Simulation summary

1T-ZrTe2 in P-3m1 (+3% uniaxial strain along [11-20]) was studied in HSE06+D3(BJ), where its lowest optical phonon at the zone centre (negative if imaginary) equals 108.6 cm⁻¹.

Within r²SCAN+D3(BJ), SrAgO₂ in C2/m (-1.2% uniaxial strain along [001]) is found to have a lowest optical phonon at the zone centre (negative if imaginary) of 55.72 cm⁻¹.